DFT results

| Compound | Symmetry | System | Functional | Remark | Result |
|---|---|---|---|---|---|
| Cs6InS4 | P6_3mc, no. 186 | - | HSE06 | - | calculated electronic band gap 0.67 eV |
| Sc4RhIr2Ga | R-3m, no. 166 | - | r²SCAN | - | iridium electric field gradient (V_zz) -1.54 ×10²¹ V/m²; EFG asymmetry (Ir) 0.00; absolute value of eQV_zz/h at the iridium nucleus 30.4 MHz; max. NQR freq. (Ir) 15.2 MHz |
| Sr5Ga2 | C2/c | - | r²SCAN | - | gallium electric field gradient (V_zz) -4.58 ×10²¹ V/m²; EFG asymmetry (Ga) 0.54; absolute value of eQV_zz/h at the gallium nucleus 18.9 MHz; max. NQR freq. (Ga) 9.91 MHz |
| Gd2GeI2 | P-3m1, no. 164 | - | r2SCAN + SOC | - | MCA constant 0.11 MJ/m³; magnetocrystalline anisotropy energy 0.060 meV per magnetic atom |
| rhombohedral LaAlO3 | R-3c | vacancy of Al next to interstitial H | HSE06 | the host may rearrange around v_Al–H_i(0); a level of v_Al–H_i may be missing | μ_spin(q = 0) 0 Bohr magnetons |
| PtIn2 on Ga2AsSb (001) | - | - | r2SCAN with HSE06 band edges | this method failed its lab check | Schottky barrier height for electrons 0.23 eV; Schottky barrier height for holes 0.18 eV |
| Zn4P6ON12 | I-43m, no. 217 | 600 K | r²SCAN | - | percent of heat-carrying phonon scattering due to four-phonon processes 8; percent of lattice heat conduction due to interband phonon tunneling 4 |
| CrCoSi2 | P2_1, no. 4 | - | r2SCAN + SOC | - | MCA constant 0.14 MJ/m³; magnetocrystalline anisotropy energy 0.040 meV per magnetic atom |